formula & space group & functional & calculated E$_g$^SOC [eV] \\
\hline
K4TlY3O8 & R-3m & HSE & 3.01 \\
TaCr$_2$Si$_6$ (tantalum chromium silicide) & C222 & r²SCAN & 0.00 \\
Sc$_6$Pd$_5$Sb (scandium palladium antimonide) & Cmmm & r²SCAN & 0.00 \\
intermetallic Pd$_5$PtZn$_6$ & Immm & r²SCAN & 0.00 \\
La6Ge2TeSe3 & C2/m & HSE & 0.00 \\
SrPt$_3$Ge (strontium platinum germanide) & I4mm & r²SCAN & 0.00 \\
intermetallic Ni$_6$IrZn & P4/mmm & r²SCAN & 0.00 \\
LaMg$_2$AuGe (lanthanum magnesium gold germanide) & I4mm & r²SCAN & 0.00 \\
intermetallic Sr$_2$Rh$_3$Sn$_5$ & Ibam & r²SCAN & 0.00 \\
Cu$_5$AuGe (copper gold germanide) & Cmmm & r²SCAN & 0.00 \\
YNiSb (yttrium nickel antimonide) & P6$_3$mc & r²SCAN & 0.00 \\
HfMn$_{10}$Si$_2$ (hafnium manganese silicide) & Cmcm & r²SCAN & 0.00 \\
intermetallic ScWTcOs & F$\bar{4}$3m & r²SCAN & 0.00 \\
intermetallic Y$_2$AuAl$_2$ & P4/mbm & r²SCAN & 0.00 \\
Hf$_3$NbSn$_2$C$_2$ (hafnium niobium tin carbide) & P3m1 & r²SCAN & 0.00 \\
Y$_3$RuPt$_2$In$_2$Sn & Amm2 & r²SCAN & 0.00 \\